Calculated properties

An O atom (bonded to 2 In, 1 Ga and 1 Zn; 3.16 Å from the defect) at an O vacancy holding one H (charge -1; as H on metal; the missing O was bonded to 3 In; nearest metals In at 1.9 Å, In at 2.2 Å, In at 2.4 Å, In at 2.5 Å and Ga at 3.6 Å) in amorphous indium gallium zinc oxide with an atomic ratio of In:Ga:Zn = 5:1:6 was studied in r2SCAN (remark: such values missed their lab check; a learned potential made the glass; it may ionize in a larger cell; metals trap two of the electrons, and in HSE06 such forms are almost never as stable as charge +1; includes a lasting rearrangement of the glass), where its electric quadrupole coupling constant C_Q of the O-17 nucleus equals -2.81 MHz and its electric field gradient asymmetry parameter equals 0.80.

Within LDA, layered hexagonal AlN doped with 8.33 cat% In, held flat (fully relaxed, single Al44In4N48 SQS) (remark: not checked against measurements) is found to have a total energy difference with respect to the wurtzite phase of 234.2 meV per formula unit.

perovskite CaTiO3 with 7 Ti replaced by Sn in a supercell of 8 formula units (one quasi-random atomic arrangement, vanishing stress tensor, symmetry P-1, pseudo-cubic axes a, b, c from shortest to longest) was studied in PBEsol on r2SCAN+rVV10 geometries (remark: not checked against measurements), where its average Born effective charge of Ti along the a axis equals 5.74 e, its bb component of the Born effective charge tensor averaged over Ti sites equals 5.83 e, its mean titanium Born dynamical charge along c equals 5.69 e, its average Born effective charge of O along the a axis equals -2.29 e, its bb component of the Born effective charge tensor averaged over O sites equals -2.33 e and its mean oxygen Born dynamical charge along c equals -2.32 e.

An N atom (in C12H30HfN3; bonded to 2 C and Hf, and to Hf of the surface; one of 2 alike) of the adsorbed product of the step O-H* + Hf(NEt2)4 → O-Hf(NEt2)3* + HNEt2 on hydroxylated (-111) face of monoclinic-phase HfO2 bearing 2.3 terminal and 2.3 bridging OH groups per square nanometer (θ = 0.76 nm⁻²) was studied in PBEsol ΔSCF on r2SCAN+rVV10 geometries (remark: not checked against measurements; the product may have lower forms), where its core-level N 1s binding-energy shift (relative to N bonded to 2 C and Hf in gaseous Hf(NEt2)4) equals 0.36 eV.

Within CCSD(T)//PBE0-D3(BJ), the gas-phase reaction Rh(EtCp)(CO)2 + H2 → RhH(CO)2 + EtCpH (remark: not checked against measurements; the saddle lies below the separated products; oxidative addition wasn't searched) is found to have a ΔH^‡ at 298 K for one step, referenced to isolated reactants of 163.1 kJ mol⁻¹.

Within ωB97M-V//ωB97X-D3(BJ), the gas-phase dissociative ionization e⁻ + Ir(hfac) → Ir + hfac⁺ (rearranged) + 2 e⁻ (hfac: hexafluoroacetylacetonato) (remark: not checked against measurements; includes a large, rough spin-orbit shift) is found to have a thermodynamic threshold (T = 0 K) of 13.33 eV.

Within r2SCAN+rVV10//rev-vdW-DF2, the reaction CHCCH* → CHCC* + H* on Mo(321) (remark: the same calculation in rev-vdW-DF2 missed its lab check) is found to have an energy barrier for the surface reaction from the adsorbed initial state of 0.69 eV.

the post-reactive complex for RuF5 + SiH2Cl2 → RuHF4 + SiHCl2F (ligand exchange, gas phase) (spin quartet) was studied in PBE0-D3(BJ)//ωB97X-D3(BJ) (remark: not checked against measurements), where its relative enthalpy at 298 K (vs. separated reactants) equals -239.2 kJ mol⁻¹.